DFT results

Crystal; Space group; Case; Functional; Remark; Result
amorphous In-Ga-Zn oxide (In:Ga:Zn = 4:1:1); -; "O atom (bonded to 3 In; 2.29 Å from the defect) at interstitial H (charge -1; as a hydroxyl; nearest metals Zn at 2.4 Å, In at 2.6 Å, In at 2.7 Å, In at 3.0 Å and In at 3.3 Å)"; r²SCAN; "not checked against measurements; a learned potential made the glass; metals trap two of the electrons, and in HSE06 such forms are almost never as stable as charge +1; includes a lasting rearrangement of the glass; without the cell's charged background, about 0.2 eV higher per unit of positive charge; with the core hole its sign may differ"; "initial-state O 1s core-level binding energy shift relative to the O average in the defect-free film -0.30 eV; initial-state contribution to the O 1s binding energy shift, referenced to the same atom with no defect present 0.17 eV"
Ir(111), with a quarter layer of O in fcc hollows (2×2); -; "band of the bend of CH bonded to two C and Ru (mixed with the C-C stretch of CH bonded to two C and Ru; C-C stretch of CH2 bonded to two C; the highest in wavenumber of 6 such; one mode per cell) at the reacting site after the step Ru(EtCp)2 → C14H17Ru* + H* (Ru(EtCp)2 dissociates at a C-H bond of an ethyl's CH3), 1.0 nm² cell"; PBEsol; "such values missed their lab check in r2SCAN+rVV10; the product may have lower forms"; harm. freq. 1445 cm-1
hydroxylated monoclinic-phase ZrO2 (-111), bridging OH site density 4.5 per nm²; -; "reaction (O)2Zr(NEtMe)2* + H2O → (O)2Zr(NEtMe)(OH)* + HNEtMe (co-reactant's ligand exchange; following O-H* + Zr(NEtMe)4 → O-Zr(NEtMe)3* + HNEtMe and then O-H* + O-Zr(NEtMe)3* → (O)2Zr(NEtMe)2* + HNEtMe; the grafted Zr is bonded to four O of the surface), 1.33 nm² cell"; RPBE//r²SCAN+rVV10; "not checked against measurements; the reference surface relaxed to a lower form"; reaction energy at the most stable site found, from separated reactants to separated products -1.28 eV
zircon (ZrSiO4); -; yttrium substitutional on zirconium adjacent to hydrogen at an interstitial site (Y_Zr–H_i), charge -1, spin 1/2, about C1 symmetry, nucleus: O with 1 Si at 1.61 Å and 2 Zr at 2.18 to 2.20 Å, 2.2 Å from the atom with the most spin; HSE06; this charge is never the stable one; "¹⁷O HFC principal value Aii (lowest in magnitude) 1.65 MHz; intermediate-magnitude principal value of the ¹⁷O hyperfine tensor 7.96 MHz; principal component of A(¹⁷O) with the largest absolute value 8.39 MHz; A_iso^core(¹⁷O) 0.86 MHz"
amorphous In-Zn oxide (In:Zn = 2:1); -; "O atom (bonded to 2 In and 2 Zn; 3.43 Å from the defect) at interstitial H (charge -1; as a hydroxyl; nearest metals Zn at 2.4 Å, In at 2.5 Å, Zn at 2.8 Å, Zn at 2.8 Å and Zn at 2.9 Å)"; LAK on r²SCAN geometries; "such values missed their lab check; a learned potential made the glass; it may ionize in a larger cell; metals trap two of the electrons, and in HSE06 such forms are almost never as stable as charge +1; includes a lasting rearrangement of the glass; the sign means little, as η is near 1"; ¹⁷O quadrupolar coupling constant C_Q 2.55 MHz
elemental silicon-I; -; indium substitutional adjacent to chromium at an interstitial site (In_Si–Cr_i), net spin 4 μB at charge +1 and 5 μB at charge 0; DD-r²SCAN; -; "ΔQ in the one-dimensional configuration coordinate diagram (+1/0) 1.53 amu^½ Å; peak atomic displacement for the +1/0 charge-state pair 0.10 Å"
amorphous Ga-Zn-O with Ga:Zn = 1:1; -; "O atom (bonded to 2 Ga and 2 Zn; 3.59 Å from the defect) at an O vacancy holding one H (charge -1; as H on metal; the missing O was bonded to 2 Ga and 1 Zn; nearest metals Zn at 1.7 Å, Ga at 1.9 Å, Zn at 2.5 Å, Zn at 3.0 Å and Ga at 3.1 Å)"; r²SCAN; "not checked against measurements; a learned potential made the glass; metals trap two of the electrons; includes a lasting rearrangement of the glass; without the cell's charged background, about 0.2 eV higher per unit of positive charge; with the core hole its sign may differ"; "initial-state O 1s core-level binding energy shift relative to the O average in the defect-free film 0.38 eV; initial-state contribution to the O 1s binding energy shift, referenced to the same atom with no defect present -0.08 eV"
α-Al2O3; R-3c; C on Al's site next to Zn on Al's site, charge +1, C1 symmetry; PBEsol at r²SCAN's lattice; -; interatomic distance d_C–O from the defect C, averaged over 3 adjacent O atoms 1.301 Å